Computed values

Formula & Symmetry & System & Theory & N(E) within ~0.4 eV of E_F [states/eV per atom] \\
\hline
BaAg4As2 & P42/mnm & Si substituting for As, 1 in 8 & DFT (PBEsol) & 0.284 \\